First-principles data

HSE06 (partly with r2SCAN force constants) + T-matrix and Boltzmann transport gives Cr_Si in 3C-silicon carbide (neutral, 2 unpaired electrons, 1e20 defects/cm³) (remark: the same calculation in r2SCAN missed its lab check; leaves out scattering by the defect's spin or reorientation; from a small supercell, whose images affect the defect strongly) a mean phonon-defect scattering rate τ⁻¹ at 2 THz from the mass perturbation VM alone of 0.051 ns⁻¹, a mean phonon-defect scattering rate τ⁻¹ at 3 THz from the mass perturbation VM alone of 0.30 ns⁻¹, a mean phonon-defect scattering rate τ⁻¹ at 4 THz from the mass perturbation VM alone of 1.2 ns⁻¹, a mean phonon-defect scattering rate τ⁻¹ at 6 THz from the mass perturbation VM alone of 14 ns⁻¹, a mean phonon-defect scattering rate τ⁻¹ at 8 THz from the mass perturbation VM alone of 77 ns⁻¹ and a mean phonon-defect scattering rate τ⁻¹ at 12 THz from the mass perturbation VM alone of 37 ns⁻¹.
LDA gives Ruddlesden-Popper Sr2TiO4 with Sr-site Ca substitution (x = 2/4 per formula unit) (lowest arrangement found, stress-free, space group Cmm2, the ideal Ruddlesden-Popper cell's axes a ≤ b) (remark: the same calculation in r2SCAN+rVV10 missed its lab check; its symmetry isn't settled) a polar soft-mode frequency ωSM along a of 134 1/cm, a b-axis soft-mode frequency of 24 1/cm, a soft-mode frequency (E ∥ c) of 236 1/cm, a fraction of the a-axis ionic permittivity due to the soft mode of 0.10, a soft-mode fraction of the ionic dielectric constant along b of 0.38 and a fraction of the c-axis ionic permittivity due to the soft mode of 0.14.
LAK predicts that hexagonal Laves phase ReBe2 (remark: not checked against measurements) has a ρ₀λ product along a (constant mean free path approximation) of 11.0 ×10⁻¹⁶ Ω m², a c-axis ρ₀λ figure of merit in the constant-mean-free-path approximation of 7.47 ×10⁻¹⁶ Ω m² and a direction-averaged ρ₀λ product (constant mean free path approximation) of 9.49 ×10⁻¹⁶ Ω m².
r2SCAN+rVV10//rev-vdW-DF2 predicts that the sublimation 2 Sn(Me)3(OH)(s) → Sn2C6H20O2(g) (chain structure, space group P21, an ordered model of a disordered crystal) (remark: the same calculation in rev-vdW-DF2 missed its lab check on differences between like compounds) has an electronic sublimation energy (no vibrational corrections) of 177.6 kJ mol⁻¹ and an enthalpy of sublimation at 298 K of 169.6 kJ mol⁻¹.
RPBE on rescaled r2SCAN geometries gives a freestanding 0.8 nm (0001) film of hexagonal MoP (molybdenum phosphide) (#187) (5 atomic layers, both faces Mo-terminated, with 5.5 F atoms/nm² adsorbed in an ordered layer on the top face, 300 K, current along [11-20]) (remark: not checked against measurements) a width-normalized ballistic conductance at ΔEF = -0.2 eV of 8.12 G₀/nm, a width-normalized ballistic conductance at ΔEF = -0.1 eV of 7.37 G₀/nm, a width-normalized ballistic conductance at ΔEF = +0.1 eV of 5.30 G₀/nm and a width-normalized ballistic conductance at ΔEF = +0.2 eV of 5.09 G₀/nm.
LAK on r2SCAN geometries predicts that an O atom (of a hydroxyl; neighbours Zn at 1.98 Å (which has 4 O), In at 2.16 Å (5 O), Zn at 2.33 Å (4 O); H at 1.014 Å; 1.01 Å from the defect) at an O vacancy holding two H (charge +2; as one H on metal and a hydroxyl; the missing O was bonded to 1 In and 2 Zn; nearest metals Zn at 1.9 Å, In at 2.2 Å, Zn at 2.4 Å, In at 3.1 Å and Zn at 3.6 Å) in amorphous In-Ga-Zn-O (In:Ga:Zn = 2:1:3) (remark: such values missed their lab check; a learned potential made the glass) has an oxygen-17 quadrupolar coupling C_Q of -3.94 MHz and an electric-field-gradient (EFG) asymmetry η of 0.57.
unimolecular rate theory on r2SCAN-D4//PBE0-D3(BJ) gives gaseous Rh(acac)3 (10 Pa in 100 Pa of N2, acac: acetylacetonate) (remark: the same calculation in ωB97M-V missed its lab check on main-group rates) a log₁₀ k_uni,tot (s⁻¹), upper bound for one-step decomposition at T = 100 °C of -18.0, a log₁₀ k_uni,tot (s⁻¹), upper bound for one-step decomposition at T = 200 °C of -11.1, a log₁₀ k_uni,tot (s⁻¹), upper bound for one-step decomposition at T = 300 °C of -5.8, a log₁₀ k_uni,tot (s⁻¹), upper bound for one-step decomposition at T = 400 °C of -1.7 and a temperature at which the upper bound on the total single-step unimolecular decomposition rate constant reaches 0.01 s⁻¹ of 390 °C.
ωB97X-D3(BJ) gives the formation of RhH(CH2CHCH2)(OH)(CO)2 from Rh(CH2CHCH2)(CO)2 and H2O by gas-phase oxidative addition (remark: a species has a lower, rearranged form) a ΔS_rxn at 298 K and 1 bar of -153.2 J/(mol K) and a ZPE correction to ΔH_rxn of 4.9 kJ mol⁻¹.
PBEsol at r2SCAN's lattice predicts that C on Al's site next to Zn on Al's site in alpha-Al2O3 (R-3c) (charge 0, C1 symmetry) has a mean C–O distance (defect C to 3 O neighbours) of 1.299 angstrom.
transition-state theory on rev-vdW-DF2//r2SCAN+rVV10 predicts that the reaction [C5H8N2]H* + RuO4 → [C5H8N2]ORuO2(OH)* at a full inhibitor layer of 1,3-dimethylimidazol-2-ylidene (bound by IMe + H* → C5H9N2*; 0.7 per nm²) on amorphous SiO2 with 4.1 OH per nm² (1.45 nm² cell, gas at 10 Pa) (remark: not checked against measurements; one patch of a glass that a learned potential made; the slab has a lower form; with estimated vibrations) has an Arrhenius parameter Ea for the rate constant from the adsorbed state at 250 °C of 1.01 eV, a log k (base 10, k in s⁻¹) for the surface reaction from the adsorbed state at 250 °C of 1.8, a log10 of the rate constant of the reverse reaction in s⁻¹ at 250 °C of -6.4 and a log10 of the reaction probability per impingement at T = 250 °C of -9.6.
ωB97X-D3(BJ) predicts that gaseous SiCl3(NHtBu)⁻ (doublet, anion of: (tert-butylamino)trichlorosilane) has a shortest distance from the central silicon atom to a ligand chlorine atom of 2.142 angstrom, a maximum Si–Cl distance (central atom to ligand) of 2.311 angstrom, a r(Si-N) of 1.729 angstrom, a smallest angle subtended at silicon by two bonded chlorine atoms of 97 degrees, a maximum Cl–Si–Cl valence angle of 158 degrees and a narrowest Cl–Si–N angle of 91 degrees.
ωB97M-V/SMD//B3LYP-D4 predicts that the intermediate in the aqueous cleavage of the Al-N bond of Al(OH)2(H2O)-NHAl(OH)2(H2O) (a cluster model of AlN) by HO2⁻ (keeping its O-O bond) (3 further explicit waters, etchant at 1 mol/L, a path on which the metal first binds the new group; at this point: with the bond whole and a new group other than water on the metal) has a WBI(Al–N_leaving) of 0.47, a q_IAO(central Al) of 1.51 e and a charge of the departing N atom in the intrinsic atomic orbital basis of -1.05 e.
ωB97M-V//ωB97X-D3(BJ) predicts that the gas-phase dissociation Co(OMe)2⁻ → Co(OMe)⁻ + OCH3 (remark: not checked against measurements) has a fragmentation energy at 0 K of 3.85 eV.
r²SCAN predicts that an O atom (neighbours Ga at 1.86 Å (which has 4 O), In at 2.25 Å (4 O), Zn at 2.25 Å (4 O), In at 2.29 Å (6 O); 2.45 Å from the defect) at an O vacancy (charge 0; the missing O was bonded to 1 In, 1 Ga and 1 Zn; nearest metals Ga at 1.5 Å, In at 1.7 Å, Zn at 2.0 Å, Ga at 3.1 Å and Zn at 3.5 Å) in amorphous In-Ga-Zn-O (In:Ga:Zn = 2:1:1) (remark: not checked against measurements; a learned potential made the glass; with the core hole its sign may differ) has an initial-state chemical shift of the O 1s binding energy from its mean in the defect-free film of 0.40 eV and an O 1s binding energy shift without final-state effects, relative to the same atom in the absence of the defect of 0.43 eV.
HSE06 on r2SCAN geometries predicts that an O vacancy (charge +1; the missing O was bonded to 1 In, 1 Ga and 2 Zn; nearest metals Zn at 1.8 Å, Ga at 1.9 Å, In at 2.2 Å, Zn at 2.4 Å and In at 3.4 Å) in amorphous In-Ga-Zn-O (In:Ga:Zn = 1:1:2) (remark: not checked against measurements; a learned potential made the glass; it may ionize in a larger cell; this form is never the stable one in HSE06) has a standard deviation of the complete electron paramagnetic resonance line shape from hyperfine coupling to indium, gallium and hydrogen nuclei of 44.9 mT, a root-mean-square width of the entire electron spin resonance spectrum arising from indium, gallium and hydrogen hyperfine interactions (neglecting the nucleus that broadens it most) of 23.8 mT and a normalized participation ratio of the spin density (~160-atom cell) of 0.059.
ωB97M-V//ωB97X-D3(BJ) predicts that gaseous PdI (name: palladium monoiodide) (remark: not checked against measurements; includes a large, rough spin-orbit shift; a ground state's spin is unsure) has an adiabatic IE of 8.65 eV.